Computed values

When Cd1 Rb1 Sb1 (space group P4/nmm, tetragonal) ((001) plane strained biaxially by +2.4%, remaining dimensions unchanged) is calculated with r²SCAN, the lowest optical phonon at the zone centre (negative if imaginary) is 42.14 cm⁻¹.
When ordered MgSi₀.₅Ge₀.₅O₃ (space group R3, rhombohedral) (+0.5% (0001) biaxial strain) is calculated with LDA, the lowest optical phonon at the zone centre (negative if imaginary) is 249.7 cm⁻¹, the mean electronic relative permittivity is 3.369, the long-wavelength refractive index (mean over directions) is 1.835 and the birefringence (extraordinary less ordinary index) is -0.080.
When ordered Mg₀.₅Cd₀.₅S (space group I-42d, tetragonal) is calculated with GGA-PBEsol, the lowest optical phonon at the zone centre (negative if imaginary) is 63.18 cm⁻¹.
We ran r²SCAN on In1 N6 Sc4 Y1 (space group Cm, monoclinic) (+1.2% shear, axes [010] and [001]) and found that its lowest optical phonon at the zone centre (negative if imaginary) is 121.4 cm⁻¹, its mean electronic relative permittivity is 8.774 and its long-wavelength refractive index (mean over directions) is 2.962.